First-principles data

At the r²SCAN level, Sc4S3 (space group Pm-3m) shows an intermediate-to-maximum principal plasma frequency ratio of 1, a flat-surface solar absorptance of 39 %, a visible light transmission (VLT) at 200 nm film thickness of 0.00 %, a plasmonic quality factor −ε1/ε2 at 555 nm of 0.68, a R(555 nm) of 52 % and a reflectance difference between polarizations at 555 nm of 0 points.

At the r²SCAN level, KSr8 (space group I4/mmm, No. 139) shows an average volume per atom of 58.3 Å^3/atom.

According to r²SCAN, La2Bi2O7 (space group Fd-3m, No. 227) has a crystal density of 7.69 g/cm3, a formation energy with respect to competing phases of 58 meV atom⁻¹, an E_coh per atom of 5.21 eV per atom and an electronic density of states at the Fermi level N(EF) of 0.47 per eV per atom.

According to r²SCAN, Ag2CdSiTe2Se2 (space group C2) has a crystal density of 5.61 g/cm3, a formation energy with respect to competing phases of 55 meV atom⁻¹ and an E_coh per atom of 2.96 eV per atom.

According to r²SCAN, Ba7Pd5 (space group C2/m, No. 12) has a λ⟨ω²⟩ of 11.3 meV² and an ω_log (r2SCAN, with any SOC correction) of 5.3 meV.

According to r²SCAN, SrGe2 (space group P-3m1) has a r2SCAN square-wire resistivity ρ (w = 8 nm, T = 300 K, any SOC correction included) of 148.1 uOhm cm, a Drude scattering time τ at 300 K of 34.8 fs, a phonon-limited resistivity at 77 K from the Ziman formula (r2SCAN, including any spin-orbit correction) of 9.73 uOhm cm, an intraband plasma energy at the r2SCAN level of 1.58 eV, a (1/ρ)(dρ/dT) of the phonon-limited resistivity at 300 K in r2SCAN with any SOC correction of 0.357 % per K and a resistivity anisotropy ρ_max/ρ_min (r2SCAN, with any spin-orbit correction) of 2.65.

According to Boltzmann equation in PET-OMat, on a structure that the potential relaxed and DFT didn't, Y3MoO6 (space group Ia-3, No. 206) (temperature: 300) (remark: without scattering by spins) has a κ_lat along the b axis at 300 K from the phonon Boltzmann equation with a machine-learned potential of 14.03 W m⁻¹ K⁻¹ and a κL along c at 300 K (MLIP-BTE) of 14.03 W m⁻¹ K⁻¹.

At the r²SCAN level, CuBe2GaS4 (space group I-42m) shows a crystal density of 3.53 g/cm3, a formation energy with respect to competing phases of 27 meV atom⁻¹ and an E_coh per atom of 4.21 eV per atom.